Simulation summary

With TASK on r2SCAN geometries, we obtain for Al-doped InGaZnO$_4$ (R3m, 4% of Zn sites, 4.9×10²⁰ cm⁻³) (Ga/Zn layer-ordered crystal, periodic neutral dopants, pristine r2SCAN cell, no SOC) (remark: not checked against measurements) a number of conduction-band electrons per donor of 1.